Experimentally, TiO2 (phase not stated) at ambient pressure has a band gap of 3.0 eV (bulk). According to HSE06 hybrid DFT, titania in Fd-3m, no. 227 (at a pressure of 1.5 GPa) has a calculated E<sub>g</sub> of 4.9 eV. According to DFT (PBE), Ti<sub>2</sub>MoWSi<sub>8</sub> in C222, no. 21 has a ΔE<sub>f</sub> of -0.5 eV per atom. According to PBE+D3, cinnabar mercuric telluride (+0.75% equibiaxial strain in (0001)) has a lowest optical phonon frequency at Γ (imaginary shown as negative) of 37.47 cm⁻¹. According to DFT (PBEsol), A15 trivanadium silicide in Pm-3n, no. 223 (under biaxial strain of +1.5% in the (001) plane, other dimensions fixed) (remark: doubtful: the average over energy may be far from the value at the Fermi level itself, and can even change the other way) has a density of electronic states g(E) within roughly 0.2 eV on either side of the Fermi level of 1.480 states/eV per atom.